Simulation summary

Q: What does GGA-PBEsol give for VPd6Au2 intermetallic (C2/m)?
A: The average distance from the V site to its 12 nearest neighbors is 2.737 Å.

Task: estimate the r²SCAN result for VNi5 intermetallic (C2/m).
Answer: average distance from the V site to its 12 nearest neighbors 2.471 Å